Simulation summary

DFT (r2SCAN) predicts that CuCdY2 (P4/mmm, No. 123) has a ρ of 6.223 g/cm3, an average nearest-neighbor distance ⟨d_NN⟩ of 3.130 Å, an a of 5.104 Å, a c lattice constant of 3.624 Å and an average distance from the Cd site to its 8 nearest neighbors of 3.130 Å. DFT (r2SCAN) gives TiW2Ta3 (Cmm2, No. 35) a ρ of 15.51 g/cm3, an average nearest-neighbor distance ⟨d_NN⟩ of 2.764 Å, an a of 3.230 Å, a b-axis length of 4.602 Å, a c lattice constant of 13.80 Å and an average distance from the Ti site to its 8 nearest neighbors of 2.838 Å. DFT (r2SCAN) predicts that BiZnCsBr6 (P312, No. 149) has a ρ of 4.088 g/cm3, an average nearest-neighbor distance ⟨d_NN⟩ of 2.776 Å, an a of 7.124 Å, a c lattice constant of 8.195 Å and an average distance from the Zn site to its 6 nearest neighbors of 2.638 Å. DFT (r2SCAN) gives Al2Ga2ScN5 (R3m, No. 160) a ρ of 4.423 g/cm3, an average nearest-neighbor distance ⟨d_NN⟩ of 1.932 Å, an a of 3.190 Å, a c lattice constant of 39.42 Å and an average distance from the Sc site to its 4 nearest neighbors of 2.045 Å. DFT-PBEsol predicts that KSrTi2O6 (P4/mmm) has a ρ of 4.452 g/cm3, an average nearest-neighbor distance ⟨d_NN⟩ of 2.109 Å, an a of 5.519 Å, a c lattice constant of 3.899 Å and an average distance from the Ti site to its 6 nearest neighbors of 1.951 Å. In experiments on NiAs2 (rammelsbergite, Pnnm), the density is 6.97 g/cm³ (specific gravity of mineral). DFT (r2SCAN) predicts that NiAs2 (C2/c) has a ρ of 6.540 g/cm3, an average nearest-neighbor distance ⟨d_NN⟩ of 2.296 Å, an a of 6.782 Å, a b-axis length of 5.919 Å, a c lattice constant of 5.943 Å and a ∠(a, c) of the conventional cell of 117.4 °. hybrid DFT (HSE06) predicts that InCsSe2 (I-4m2, No. 119) has a ρ of 5.042 g/cm3, an average nearest-neighbor distance ⟨d_NN⟩ of 2.891 Å, an a of 4.167 Å, a c lattice constant of 15.39 Å and an average distance from the Se site to its 2 nearest neighbors of 2.616 Å. DFT (r2SCAN) predicts that ZnNiSi (Pmmm, No. 47) has a ρ of 6.096 g/cm3, an average nearest-neighbor distance ⟨d_NN⟩ of 2.359 Å, an a of 2.585 Å, a b-axis length of 3.818 Å, a c lattice constant of 4.200 Å and an average distance from the Si site to its 10 nearest neighbors of 2.574 Å.